Simulation summary

PBEsol on HSE06 geometries gives a substitutional B atom next to a substitutional S atom in Ge-I (at the measured lattice, charge 0, spin 1/2, about Cs symmetry, nucleus: Ge with 4 Ge at 2.44 to 2.45 Å, 3.94 Å from the atom with the most spin, mean of 2 alike) (remark: the isotropic part lacks core polarization) an isotropic ⁷³Ge hyperfine coupling a of -12.3 MHz and an axial ⁷³Ge hyperfine coupling b (A∥ = a + 2b) of -0.77 MHz. DFT-HSE06 predicts that Zn substituting for Ge in rutile GeO$_{2}$ [#136] (charge 0, spin 1, about Cs symmetry, nucleus: Ge with 6 O at 1.82 to 1.95 Å, 1.95 Å from the atom with the most spin) (remark: the isotropic part lacks core polarization) has an isotropic ⁷³Ge hyperfine coupling a of 6.66 MHz and an axial ⁷³Ge hyperfine coupling b (A∥ = a + 2b) of -0.15 MHz. DD-PBE0 on HSE06 geometries gives Ga substituting for Si next to Ga substituting for Si in zinc-blende Si$_{0.5}$Ge$_{0.5}$ (an ordered alloy, charge -1, spin 1/2, about C2v symmetry, nucleus: Ge with 3 Si at 2.39 to 2.40 Å and 1 Ga at 2.45 Å, 3.92 Å from the atom with the most spin, mean of 2 alike) (remark: the cell is far too small for this state; the isotropic part lacks core polarization) an isotropic ⁷³Ge hyperfine coupling a of -6.36 MHz and an axial ⁷³Ge hyperfine coupling b (A∥ = a + 2b) of -2.94 MHz.